Formula; Space group; System; Method; Remark; Result
K7Tl3Hg9MoS20; C2; Ag_i; r²SCAN+rVV10; -; "Eb of one added Ag atom -1.00 eV; excess volume of the cell with one added Ag atom over the pristine cell 36.7 Å³; total magnetic moment of the cell with one extra Ag atom relative to the pristine cell 0.99 μ_B"
TlHgInTe4; I-4; Ag_i; r²SCAN+rVV10; may include the filling of a band; Eb of one added Ag atom -0.25 eV
Hg2SnS4; I-4; Ag_i; r²SCAN+rVV10; may include the filling of a band; Eb of one added Ag atom -0.56 eV
Mg2HfTe4; P4122; interstitial Ag; r²SCAN+rVV10; may include the filling of a band; Eb of one added Ag atom -0.80 eV
Gd2Ge2O7; P1; Ag_i; DFT (r2SCAN); -; "Eb of one added Ag atom -3.70 eV; excess volume of the cell with one added Ag atom over the pristine cell 22.6 Å³; total magnetic moment of the cell with one extra Ag atom relative to the pristine cell 1 μ_B"
Mg34SiTe36; P-4m2; Ag_i; r²SCAN+rVV10; -; "Eb of one added Ag atom 0.33 eV; excess volume of the cell with one added Ag atom over the pristine cell 27.7 Å³; total magnetic moment of the cell with one extra Ag atom relative to the pristine cell 1 μ_B"
Cd30SnSe16S16; Cm; Ag_i; r²SCAN+rVV10; may include the filling of a band; Eb of one added Ag atom 0.04 eV
Cd9Te7Se2; F222; Ag_i; r²SCAN+rVV10; may include the filling of a band; Eb of one added Ag atom -1.72 eV
In2(CN2)3; P312; interstitial Ag; DFT (r2SCAN); may include the filling of a band; Eb of one added Ag atom -0.62 eV
In2WN4; R-3; interstitial Ag; DFT (r2SCAN); may include the filling of a band; Eb of one added Ag atom -1.86 eV
Cd14GeTe16; P-42m; Ag_i; r²SCAN+rVV10; may include the filling of a band; Eb of one added Ag atom -0.33 eV
Mg6GeSe8; Fm-3m; Ag_i; r²SCAN+rVV10; may include the filling of a band; Eb of one added Ag atom 0.20 eV